{"formula": "RuNiGe2", "sg": "P21", "xc": "PET-OMat-S (machine-learned potential)", "remark": "without LO-TO splitting", "highest phonon wavenumber at q = 0 (without LO–TO splitting) [cm-1]": 279}
{"formula": "Ti4S4SeTe3", "sg": "Pm", "case": "on the lattice of Mo4S4SeTe3", "xc": "GGA-PBE", "DOS within ~0.4 eV of EF [states/eV per atom]": 0.556}
{"formula": "Sr-Zr-Pd-Al compound SrZrPd4Al4", "sg": "P4mm", "xc": "MACE-MPA-0 (machine-learned potential)", "frequency of the lowest Γ-point optical mode (negative values denote imaginary frequencies) [cm-1]": 52.45}
{"formula": "Sn7ZnO8", "sg": "Cm", "case": "+2% uniaxial strain along [100]", "xc": "rev-vdW-DF2", "hole effective mass (harmonic mean over directions) [m0]": 2.376, "strain energy [meV atom⁻¹]": 0.223, "uniaxial stress σ (positive in tension) [GPa]": 0.353}